gaseous RhCl2 (name: rhodium dichloride) was studied in PBE0-D3(BJ)//ωB97X-D3(BJ) (remark: the doublet is spin-contaminated, so the true gap may differ much), where its ΔE_elec (doublet − quartet) equals 0.35 eV.